Simulation summary

At the r²SCAN level, an extra Cl atom in amorphous W2C (in one cell, at the highest saddle of the easiest endless path, with nearby atoms W 2.26, W 2.32, W 2.36, W 2.43, C 2.58 Å away, without zero-point energy) (remark: not checked against measurements; the glass itself settled at a saddle, which makes this unsure; a most stable site has a host atom moved to another place, and a lower one may have been missed; for H in metallic glasses such barriers are mostly above the measured ones; a learned potential made the glass) shows a diffusion energy barrier of 4.53 eV.